Simulation summary

rev-vdW-DF2 on r²SCAN+rVV10 geometries predicts that one B atom on free-standing monolayer h-BN with a four-atom hole (one N and its three neighbours) (where it lands) (remark: bonds of the sheet break open) has a total spin moment M_s of 1 μB.

HSE predicts that the near-interfacial N_Ge defect with H incorporated in GeO2-on-Ge(001) (d_int = 4.0 Å (in Ge, from interface #1)) (remark: one site in one model) has a total spin magnetic moment (q = -1) of 1 μB and a largest Hirshfeld-projected spin on any one atom, an Ge atom, charge state -1 of 0.14 μB.

HSE gives interstitial gallium near the interface between amorphous Al2O3 and the underlying amorphous InGa3Zn2O8 (5.2 Å from interface 2 in a-Al2O3, bonded to 4 O for q = +3 and to 1 O for q = +1) (remark: one site in one model) a total spin magnetic moment (q = +3) of 0.00 μB, a shortest bond length of the Ga atom, to O, charge state +3 of 1.832 Å and an IAO charge on the gallium atom (q = +3) of 1.21 e.

HSE06+D3(BJ) gives a vacant O site near the amorphous Al2O3/monolayer MoS2 interface (d = 3.7 Å from interface 1 into a-Al2O3, local coordination 3 × Al) (remark: one site in one model) a total spin magnetic moment (q = +1) of 1 μB, a minimum Al–Al distance across the vacancy (q = +1) of 3.23 Å and a largest Hirshfeld-projected spin on any one atom, an Al atom, charge state +1 of 0.36 μB.

HSE predicts that (V_N + H) near the interface of GaN(0001) with overlying Al2SiO5 (1.5 Å deep in GaN, interface 1, Ga-face (0001) GaN/Al2SiO5) (remark: one site in one model; the passivant doesn't stay bonded at the defect; its depth differs with its charge) has a total spin magnetic moment (q = +2) of 0.00 μB, a shortest bond length of the H atom, to O, charge state +2 of 1.089 Å and an IAO charge on the hydrogen atom (q = +2) of 0.38 e.

HSE06+D3(BJ) predicts that interstitial O near the interface of amorphous HfO2 on monolayer WSe2 (0.2 Å into the monolayer WSe2 from interface 1, bonded to 1 Hf + 1 Se at charge 0, bonded to 3 Hf at charge -2) (remark: one site in one model) has a total spin magnetic moment (q = -1) of 1 μB, a shortest bond length of the O atom, to Se, charge state -1 of 1.856 Å, an IAO charge on the oxygen atom (q = -1) of -0.79 e and a largest Hirshfeld-projected spin on any one atom, an W atom, charge state -1 of 0.36 μB.

HSE predicts that a Ga dangling bond (backed by three N) with added H near the interface of SiO2 on GaN(1-100) (0.7 Å into the GaN from interface 2) (remark: one site in one model) has a total spin magnetic moment (q = 0) of 0.00 μB.

HSE gives H-decorated O vacancy near the interface of amorphous HfO2 on amorphous Al2O3 (within non-crystalline HfO2, 0.9 Å from interface no. 1) (remark: one site in one model; the passivant doesn't stay bonded at the defect) a total spin magnetic moment (q = +2) of 1 μB, a shortest bond length of the H atom, to O, charge state +2 of 0.978 Å, an IAO charge on the hydrogen atom (q = +2) of 0.37 e and a largest Hirshfeld-projected spin on any one atom, an Hf atom, charge state +2 of 0.54 μB.

RPBE-D3(0) on r²SCAN+rVV10 geometries gives one S atom on suspended h-BN monolayer with 6 O atoms substituted at the rim of a four-atom vacancy made of one N and its three neighbours (at the penetration transition state) (remark: a lower path may be missing) a total spin moment M_s of 2 μB.

HSE predicts that N on Si's site near the interface of pseudomorphic Si0.75Ge0.25 on Si(001) (Si0.75Ge0.25 side of interface 1, depth 2.4 Å, 4 Si first neighbours) (remark: one site in one model) has a total spin magnetic moment (q = +1) of 0.00 μB, a shortest bond length of the N atom, to Si, charge state +1 of 2.004 Å and an IAO charge on the nitrogen atom (q = +1) of -0.79 e.

HSE gives H-decorated O vacancy near the interface of amorphous La2O3 on amorphous SiO2 (within non-crystalline La2O3, 2.4 Å from interface no. 1) (remark: one site in one model; the passivant doesn't stay bonded at the defect; its depth differs with its charge) a total spin magnetic moment (q = +3) of 0.00 μB, a shortest bond length of the H atom, to O, charge state +3 of 0.971 Å and an IAO charge on the hydrogen atom (q = +3) of 0.35 e.

HSE06+D3(BJ) predicts that an O dangling bond (backed by three Hf) with added H near the interface of amorphous HfO2 on monolayer WS2 (within non-crystalline HfO2, 1.5 Å from interface no. 2) (remark: one site in one model) has a total spin magnetic moment (q = 0) of 0.00 μB.

HSE gives an N vacancy complexed with added hydrogen near the interface of a Si3N4 film with its Si(001) substrate (within non-crystalline Si3N4, 2.1 Å from interface no. 1) (remark: one site in one model) a total spin magnetic moment (q = +1) of 1 μB, a shortest bond length of the H atom, to Si, charge state +1 of 1.542 Å, an IAO charge on the hydrogen atom (q = +1) of -0.18 e and a largest Hirshfeld-projected spin on any one atom, an Si atom, charge state +1 of 0.45 μB.

r²SCAN+rVV10 gives single NO molecule + free-standing graphene with a 6-atom, single-hexagon pore (dissociated, with chemical bonding to the sheet) (remark: one such state, which may not be the lowest; the spin state depends on the k-mesh) a total spin moment M_s of 0.00 μB, a largest absolute site moment pointing against the main moment, in its PAW sphere of 0.56 μB and a largest absolute atomic moment inside the PAW augmentation sphere of 0.57 μB.

HSE predicts that an O vacancy with added N near the interface of amorphous SiO2 on amorphous InGaZnO4 (3.3 Å into the amorphous InGaZnO4 from interface 1) (remark: one site in one model; the passivant doesn't stay bonded at the defect) has a total spin magnetic moment (q = +5) of 0.00 μB, a shortest bond length of the N atom, to O, charge state +5 of 1.218 Å and an IAO charge on the nitrogen atom (q = +5) of 0.34 e.

HSE gives P substituting for the Si of a Si dangling bond with three N back-bonds near the interface of Si3N4 on the polar faces of Al0.25Ga0.75N (a-Si3N4/Al0.25Ga0.75N(000-1) N-face, interface 2, 1.0 Å into the a-Si3N4) (remark: one site in one model) a total spin magnetic moment (q = -1) of 1 μB, a shortest bond length of the P atom, to N, charge state -1 of 1.714 Å, an IAO charge on the phosphorus atom (q = -1) of 0.66 e and a largest Hirshfeld-projected spin on any one atom, an P atom, charge state -1 of 0.61 μB.

HSE gives an O vacancy with Mg in place of Hf beside it near the interface of amorphous HfO2 on amorphous In2O3 (within non-crystalline In2O3, 0.6 Å from interface no. 1) (remark: one site in one model) a total spin magnetic moment (q = -1) of 1 μB and a largest Hirshfeld-projected spin on any one atom, an In atom, charge state -1 of 0.33 μB.

HSE gives interstitial H near the interface of SiO2 on relaxed Si0.75Ge0.25(001) (Si0.75Ge0.25 side of interface 1, 0.2 Å in, coordinated by 2 Si when charged +1 and by 1 Si when charged -1) (remark: one site in one model) a total spin magnetic moment (q = +1) of 0.00 μB, a shortest bond length of the H atom, to Si, charge state +1 of 1.614 Å and an IAO charge on the hydrogen atom (q = +1) of -0.19 e.

rev-vdW-DF2 on r²SCAN+rVV10 geometries gives one hydrogen atom on free-standing monolayer hexagonal BN with a 21.8° tilt boundary made of pentagons and heptagons, with B–B bonds (at the permeation transition state, relaxed defect with two inequivalent sides, one labeled upper) a total spin moment M_s of 1 μB.

HSE gives a near-interface H interstitial at coherently strained In0.5Ga0.5As on InP(001) (distance 3.1 Å into In0.5Ga0.5As from interface 1, bonding: 1 As at q = +1, 1 Ga at q = -1) (remark: one site in one model) a total spin magnetic moment (q = -1) of 0.00 μB, a shortest bond length of the H atom, to Ga, charge state -1 of 1.647 Å and an IAO charge on the hydrogen atom (q = -1) of -0.18 e.

HSE gives P on Si's site with added H near the interface of HfO2/SiO2 on Si(001) (7.2 Å inside the Si from interface 1, where its top (001) surface meets SiO2) (remark: one site in one model) a total spin magnetic moment (q = +1) of 1 μB and a largest Hirshfeld-projected spin on any one atom, an P atom, charge state +1 of 0.28 μB.

HSE gives near-interfacial oxygen vacancy in the SiO2/Si(111) system (d = 4.5 Å from interface 1 into a-SiO2, local coordination 2 × Si) (remark: one site in one model) a total spin magnetic moment (q = +1) of 1 μB, a minimum Si–Si distance across the vacancy (q = +1) of 3.79 Å and a largest Hirshfeld-projected spin on any one atom, an Si atom, charge state +1 of 0.64 μB.

HSE gives a Si dangling bond (backed by three C) with added SH near the interface of SiO2 on the polar faces of 4H-SiC (model 3) (interface 1 (SiO2 on the silicon face, (0001), of 4H-SiC), 0.7 Å into the 4H-SiC) (remark: one site in one model; the passivant also bonds to other atoms; its rebonding leaves an atom further out short of a bond; its depth differs with its charge) a total spin magnetic moment (q = +2) of 0.00 μB.

HSE predicts that freestanding 2H-MoS2 (monolayer, 2% biaxial tensile strain) with one adsorbed F atom (remark: such sites, shapes and spins missed their lab check) has a total spin magnetisation (q = +1) of 0.0 μB, a d_NN(F–S), q = +1 of 1.58 Å, a height of the F atom above the outermost atomic plane (q = +1) of 1.38 Å, a Bader charge of the F atom in charge state +1 of -0.68 e, a total spin magnetisation (q = 0) of 1 μB and a d_NN(F–S), q = 0 of 1.77 Å.

HSE gives a Si dangling bond (backed by two Si and one O) with As in place of the Si near the interface of HfO2 on Si(001) (0.5 Å into the Si from interface 1, the upper (001) face of Si against HfO2) (remark: one site in one model) a total spin magnetic moment (q = 0) of 0.00 μB, a shortest bond length of the As atom, to O, charge state 0 of 1.836 Å and an IAO charge on the arsenic atom (q = 0) of 0.38 e.

HSE predicts that a Si dangling bond (backed by two Si and one Ge, a centre of the Pb family) with added OH near the interface of SiO2 on Si0.5Ge0.5(001) strained to Si (0.9 Å into the Si0.5Ge0.5 from interface 1) (remark: one site in one model) has a total spin magnetic moment (q = 0) of 0.00 μB.

HSE predicts that V_O + H near the interface of amorphous Al2O3 on beta-Ga2O3(-201) (within non-crystalline Al2O3, 3.1 Å from interface no. 1) (remark: one site in one model; the passivant doesn't stay bonded at the defect) has a total spin magnetic moment (q = +2) of 1 μB, a shortest bond length of the H atom, to O, charge state +2 of 0.982 Å, an IAO charge on the hydrogen atom (q = +2) of 0.38 e and a largest Hirshfeld-projected spin on any one atom, an Al atom, charge state +2 of 0.33 μB.

HSE predicts that Mg substituting for the Ga of a Ga dangling bond with three N back-bonds near the interface of Si3N4 on the polar faces of GaN (0.6 Å deep in GaN, interface 1, Ga-face (0001) GaN/Si3N4) (remark: one site in one model) has a total spin magnetic moment (q = 0) of 0.00 μB, a shortest bond length of the Mg atom, to N, charge state 0 of 1.988 Å and an IAO charge on the magnesium atom (q = 0) of 1.62 e.

HSE gives interstitial H near the interface of pseudomorphic Ge on Si(001) (7.3 Å into the Ge from interface 1, bonded to 2 Ge at charge +1, bonded to 1 Ge at charge -1) (remark: one site in one model) a total spin magnetic moment (q = +1) of 0.00 μB, a shortest bond length of the H atom, to Ge, charge state +1 of 1.635 Å and an IAO charge on the hydrogen atom (q = +1) of -0.10 e.

HSE gives free-standing single layer of 1T-SnS2 with one adsorbed chromium atom (remark: such sites, shapes and spins missed their lab check) a total spin magnetisation (q = +2) of 4 μB, a d_NN(Cr–S), q = +2 of 2.33 Å, a height of the Cr atom above the outermost atomic plane (q = +2) of 1.33 Å, a Bader charge of the Cr atom in charge state +2 of 1.24 e, a total spin magnetisation (q = +1) of 3 μB and a d_NN(Cr–S), q = +1 of 2.31 Å.

HSE gives interstitial H near the interfaces of the Si(001)/SiO2/ZrO2 stack (amorphous SiO2 against the lower Si(001) face, interface 4, 0.3 Å into the SiO2, with 1 O bond(s) at charge +1 and 1 Si bond(s) at charge -1) (remark: one site in one model) a total spin magnetic moment (q = 0) of 1 μB, a shortest bond length of the H atom, to Si, charge state 0 of 1.551 Å, an IAO charge on the hydrogen atom (q = 0) of -0.13 e and a largest Hirshfeld-projected spin on any one atom, an Si atom, charge state 0 of 0.24 μB.

RPBE-D3(0) on r²SCAN+rVV10 geometries gives one O atom on free-standing graphene with a six-atom hole (one ring) whose 6 rim atoms are replaced by O (at the penetration transition state) (remark: the top is that of leaving the landing site, not of the opening itself; changing places with one of the sheet's atoms may be far easier) a total spin moment M_s of 1.98 μB.